DFT results

1. VNiGe(010) surface (Pnma), 3.6-Å-thick slab: DFT (PBEsol) surface formation energy 2.16 J m-2
2. B19 VPt(001) surface, 9.5-Å-thick slab: MEAM (force field) surface formation energy 2.36 J m-2